Calculated properties

With MS2, we obtain for Cs2PbBrI5 (space group I4mm) (remark: doubtful: it includes the strain energy of another functional's geometry) a ΔEf of -1.05 eV per atom.
With SevenNet-l3i5 (machine-learned potential), we obtain for K4BeP2 (space group #166) a ΔEf of -0.41 eV per atom.
With SevenNet-l3i5 (machine-learned potential), we obtain for Rb8GaNbO8 (space group C2/m) a ΔEf of -1.44 eV per atom.
Calculations on a 2D slab of HfZrBi2Br2 with MACE-MPA-0 (machine-learned potential) yield a ΔEf of -0.64 eV per atom.
With GGA-PBEsol, we obtain for TiMoCN (space group #156) a ΔEf of -0.69 eV per atom.
With GGA-PBEsol, we obtain for Au4Ag (space group #12) a ΔEf of -0.03 eV per atom.
Calculations on MgTiSe3 (space group #8) with r²SCAN+rVV10 (remark: doubtful: it includes the strain energy of another functional's geometry) yield a ΔEf of -1.24 eV per atom.
With PET-OMAD-S (machine-learned potential), we obtain for vacancy-ordered double perovskite Cs2SnBr6 (space group Fm-3m) a ΔEf of -1.40 eV per atom.
Calculations on SbBNAs (space group #160) with DFT-LDA yield a ΔEf of -0.05 eV per atom.
With GGA-PBEsol, we obtain for Rb2SbNbO6 (space group #225) a ΔEf of -2.09 eV per atom.
Calculations on Gd3Pt2Ga5Ge4 (space group #71) with PBE+U yield a ΔEf of -0.55 eV per atom.
With r²SCAN, we obtain for Fe2Co3Ni3 (space group #69) a ΔEf of -0.08 eV per atom.
Calculations on TaNb3N4 (space group #25) with GGA-PBEsol (remark: doubtful: it includes the strain energy of another functional's geometry) yield a ΔEf of -1.41 eV per atom.
With SevenNet-l3i5 (machine-learned potential), we obtain for TiNbCo4 (space group #216) a ΔEf of -0.28 eV per atom.
Calculations on In3Ga3N4Sb2 (space group P3m1) with GGA-PBEsol yield a ΔEf of -0.03 eV per atom.
With SevenNet-l3i5 (machine-learned potential), we obtain for ScYO3 (space group P3m1) a ΔEf of -3.44 eV per atom.
With GGA-PBEsol, we obtain for Si5C3 (space group #215) a ΔEf of 0.16 eV per atom.
Calculations on BiVSe4 (space group #65) with revPBE (remark: doubtful: it includes the strain energy of another functional's geometry) yield a ΔEf of -0.18 eV per atom.
With GGA-PBE, we obtain for Si8C5Ge3 (space group #6) (remark: doubtful: it includes the strain energy of another functional's geometry) a ΔEf of 0.40 eV per atom.
Calculations on Zn3SeTe2 (space group P-3m1) with SevenNet-l3i5 (machine-learned potential) yield a ΔEf of -0.25 eV per atom.
With GGA-PBE, we obtain for Dy2Fe3Ni9As7 (space group #174) a ΔEf of -0.51 eV per atom.
With GGA-PBEsol, we obtain for Fe2Ni2O (space group #65) a ΔEf of -0.25 eV per atom.
Calculations on PZT 50/50 (space group #99) with RPBE (remark: doubtful: it includes the strain energy of another functional's geometry) yield a ΔEf of -2.20 eV per atom.
Calculations on GeSiC2 (space group R3m) with GGA-PBEsol yield a ΔEf of 0.06 eV per atom.
Calculations on Ti6AlSiC4 (space group #187) with DFT-LDA yield a ΔEf of -0.89 eV per atom.
With MACE-MPA-0 (machine-learned potential), we obtain for CaZnRh4O8 (space group F-43m) a ΔEf of -1.28 eV per atom.
With DFT-LDA, we obtain for Cu3Au-type TiPt3 a ΔEf of -0.89 eV per atom.
Calculations on Ga4AlSbAs4 (space group #160) with r²SCAN (remark: doubtful: it includes the strain energy of another functional's geometry) yield a ΔEf of -0.42 eV per atom.
Calculations on a 2D slab of GeSSe with GGA-PBE yield a ΔEf of -0.17 eV per atom.
With TPSS, we obtain for Sn7C (space group #156) (remark: doubtful: it includes the strain energy of another functional's geometry) a ΔEf of 0.46 eV per atom.
Calculations on CuFePCl (space group Pmm2) with PBE+D3(BJ) yield a ΔEf of -0.06 eV per atom.
Calculations on HfGeSi2O8 (space group P2) with r²SCAN yield a ΔEf of -2.72 eV per atom.